Calculated properties

Formula	Symmetry	System	Theory	Remark	Result
Ti₆CN₂O₃(100)	C2/m	19.1 Å film	HSE	-	calculated E_gap 0.00 eV
NiHfP₂	P4/nmm	neutral interstitial carbon atom, 32-atom cell, from the pure elements	r²SCAN	-	defect formation enthalpy ΔH_f 3.52 eV
BaGaGeH(112̄0)	P3m1	10.8 Å film	HISS+SOC	-	ionization potential (IP) 3.92 eV
SnPb₅SeTe₅	Pm	-	r2SCAN-L	-	calculated E_gap 0.63 eV
Sr₂ZnSeO₆	Fm3̄m	-	HSE	-	calculated E_gap 2.02 eV
2H-stannic sulfide	-	neutral interstitial hydrogen atom, 27-atom cell, S-rich	r2SCAN+rVV10	doubtful: it includes the strain energy of another functional's geometry	defect formation enthalpy ΔH_f 0.95 eV
LaInZnTe₃	P2₁/m	-	GGA-PBEsol	-	electron effective mass 0.21 m_e
Ca₂Pd₆Ga(001)	C2/m	17.6 Å film	GGA-PBEsol	-	E_surf 1.13 J m⁻²
RuIr₃(111)	Pm3̄m	8.8 Å film	HSE	doubtful: it includes the strain energy of another functional's geometry	E_surf 2.77 J m⁻²
AgNCO	P2₁/m	oxygen-site sulfur, 1 in 8	r2SCAN+D3(BJ)	-	ΔE_sub 0.82 eV
LaPd₆Cu₆	C2/m	-	r²SCAN	-	lattice constant a 9.946 angstrom; lattice constant b 8.832 angstrom; cell length c 4.992 angstrom
SrCaMgAsSb(100)	Cmc2₁	6.7 Å film	HSE	-	avg. NN distance r_NN 2.803 angstrom; height difference between the highest and lowest nuclei in the film 4.815 angstrom; minimum distance between any two atoms 2.563 angstrom
FePd₃Cu(001)	Cmcm	7.7 Å film	HSE	doubtful: the cells may be in different spin or electronic states, so their differences needn't come from the stated change	work function 4.70 eV
Cs₂AgAuCl₆(100)	I4/mmm	10.8 Å film	r²SCAN	-	E_surf 0.17 J m⁻²
In2SeS	Pmn21	-	HSE06+D3	-	calculated smallest direct gap 1.519 eV
CsSnBiI₆	P3̄1c	-	r2SCAN50	-	calculated E_gap 4.94 eV
La₂SnO	P4/nmm	-	SevenNet-0 (machine-learned potential)	-	V/N 26.6 Å³ per atom
Ge₈Si₅C₃	Cm	neutral vacancy on the carbon sublattice (site 1 of 3), 48-atom cell	r²SCAN	-	mean outward displacement of first-shell atoms from the defect site -0.849 angstrom; largest displacement magnitude among host-lattice atoms 0.849 angstrom
TaV₂N(010)	C2/m	8.7 Å film	GGA-PBEsol	-	work function 4.43 eV
Ba₄PtPd₂	I4̄2d	platinum-site gold, 1 in 4	HSE	-	ΔE_sub 0.37 eV
Ge2CSn3Si2	Cm	-	r²SCAN	-	V/N 22.6 Å³ per atom
V₃Mo₃Si₂	R32	silicon-site aluminum, 1 in 8	r²SCAN	-	lattice constant a 6.769 angstrom; cell length c 8.287 angstrom; mean distance between the dopant and its 12 nearest neighbours 2.697 angstrom; atomic volume change ΔΩ/Ω_0 0.662 %
Co₄PtNi₈	C2/m	-	r²SCAN	-	minimum distance between any two atoms 2.435 angstrom
LiSc₂RuO₆	P2₁/c	neutral vacancy on the oxygen sublattice (site 2 of 3), 40-atom cell, from the pure elements	SevenNet-0 (machine-learned potential)	not the ground state	defect formation enthalpy ΔH_f 2.56 eV